[HSE06 on r2SCAN geometries] rearranged form of amorphous HfO2 with F, then modified (O replaced by 2 F: 3.3 per nm²), recoil ejection of HfF from the surface, HfF recoiling as a unit along the outward normal, bound to the surface by 6 Hf–F bonds, its Hf initially 1.82 Å below the uppermost atom, 1.19 nm² supercell at 0 K (remark: not checked against measurements; a learned potential made the glass): unrelaxed removal energy of neutral HfF (all atoms fixed) = 23.12 eV